Calculated properties

a shorted capacitor of polar (Pca21) Hf0.5Zr0.5O2 (001) between Ti-ended TiN(111) electrodes, 8 cation planes thick, ordered alloy, rock-salt TiN strained to fit the film, abrupt single-domain model, polarization counted from cubic fluorite, with 1 O added for each outermost cation at its top interface, polarized away from the top interface, at the interface that the polarization points toward | r²SCAN+rVV10 (remark: not checked against measurements; the film became distorted at an interface; the film reconstructed here) | interfacial Zr–Ti contact density (Zr in the film, Ti in the electrode) 13.9 per nm² | d_min(Zr_film–Ti_electrode) 2.89 Å | average length of interfacial contacts between Zr atoms of the film and Ti atoms of the electrode 3.37 Å